Q: What does r²SCAN give for a Zn atom (with a share of the trapped electrons; neighbours O at 1.93, 1.99 and 2.00 Å; nearest metal Zn at 2.43 Å; 2.31 Å from the defect) at interstitial H (charge -1; as a hydroxyl; nearest metals Zn at 2.0 Å, Zn at 2.3 Å, Zn at 2.5 Å, Zn at 2.5 Å and Zn at 2.8 Å) in a-In-Zn-O (cation ratio In:Zn = 1:5) (remark: not checked against measurements; a learned potential made the glass; it may ionize in a larger cell; metals trap two of the electrons, and in HSE06 such forms are almost never as stable as charge +1; without the cell's charged background, about 0.2 eV higher per unit of positive charge; with the core hole its sign may differ)?
A: The Zn 1s binding energy shift in the initial-state approximation, relative to the Zn mean in the pristine film is 0.45 eV and the initial-state chemical shift of the Zn 1s XPS binding energy from the same atom's defect-free value is 0.39 eV.